DFT results

We ran r2SCAN on HfZr2Cu4Si4 [Immm] and found that its Hf 5d orbital occupancy per atom is 3.3, its band center ε_5d − E_F of occupied Hf states is -2.81 eV, its Zr 4d orbital occupancy per atom is 3.3, its band center ε_4d − E_F of occupied Zr states is -2.98 eV, its Cu 3d orbital occupancy per atom is 9.7 and its band center ε_3d − E_F of occupied Cu states is -4.27 eV.

When Y2AgIn3 [Fmmm] is calculated with r2SCAN, the Y 4d orbital occupancy per atom is 2.1, the band center ε_4d − E_F of occupied Y states is -1.98 eV, the Ag 4d orbital occupancy per atom is 9.7, the band center ε_4d − E_F of occupied Ag states is -5.14 eV, the In 5s orbital occupancy per atom is 1.1 and the band center ε_5s − E_F of occupied In states is -6.16 eV.

We ran r2SCAN on Li3Ca2RuO6 [C2/m] and found that its Ru 4d orbital occupancy per atom is 5.6, its normalized first moment of the occupied Ru 4d projected density of states about the VBM is -4.02 eV, its O 2p orbital occupancy per atom is 5.2 and its normalized first moment of the occupied O 2p projected density of states about the VBM is -2.35 eV.

We ran r2SCAN+rVV10 on Rb2BaTlAs2 [Pmc21] and found that its Tl 6p orbital occupancy per atom is 1.9, its As 4s orbital occupancy per atom is 1.7, its band center ε_4s − E_F of occupied As states is -9.85 eV, its As 4p orbital occupancy per atom is 4.3 and its band center ε_4p − E_F of occupied As states is -1.64 eV.